First-principles data

F2GaH2N [C2/m] / the Wannier-Mott model (on r²SCAN's masses and permittivity) / excitonic binding energy E_B from the Mott–Wannier model 0.971 eV / Wannier-Mott exciton radius 3.2 angstrom